Crystal	Space group	Method	Remark	Result
GdY₂Sc₃O₆(O₂)₃	Cm, No. 8	r2SCAN meta-GGA	-	decomposition energy (negative if stable) 73 meV atom⁻¹; crystal binding energy relative to isolated atoms 6.37 eV per atom
Na₃GeTeSe₂	P2₁/c, No. 14	r2SCAN+rVV10	-	decomposition energy (negative if stable) 13 meV atom⁻¹
cadmium chloride hydroxide (Cd(OH)Cl)	P6₃mc, No. 186	r2SCAN+rVV10	-	decomposition energy (negative if stable) -36 meV atom⁻¹
BiMg3Al5Te9	P1	r2SCAN+rVV10	-	decomposition energy (negative if stable) 18 meV atom⁻¹; crystal binding energy relative to isolated atoms 3.37 eV per atom
rhombohedral perovskite mercury titanate	R3c, No. 161	r2SCAN+rVV10	with spin-orbit coupling	decomposition energy (negative if stable) 57 meV atom⁻¹
Ir₃Pd₁₃Sb₁₆	P3̄m1, No. 164	r2SCAN meta-GGA	-	decomposition energy (negative if stable) 42 meV atom⁻¹; density of states at the Fermi energy 0.45 per eV per atom
Sc₅Hf₅C₂N₈	R3̄m, No. 166	r2SCAN meta-GGA	-	decomposition energy (negative if stable) 10 meV atom⁻¹; crystal binding energy relative to isolated atoms 7.22 eV per atom
Sr₁₈Zn₃₅Si₃P₃₄	P3m1, No. 156	LAK	-	decomposition energy (negative if stable) 31 meV atom⁻¹